r²SCAN (VASP, on a learned potential's structure) run on Si hopping along Si¹⁺-Si¹⁺-O at a Si(110)/SiO2 interface, model A (entry 61: Si-Si 2.31 Å, Si-O-Si 150°) at -0.1% strain finished: defect formation energy relative to the atom in c-Si = 4.42 eV, energy change ΔE of the diffusion jump = -2.19 eV
PET-MAD (a learned potential, repeats: 2x2x1) run on S hopping along Si¹⁺-O-Si⁴⁺ at a Si(110)/SiO2 interface, model C (across 10: Si-O-Si 135°) finished: defect formation energy relative to the atom in c-Si = 1.53 eV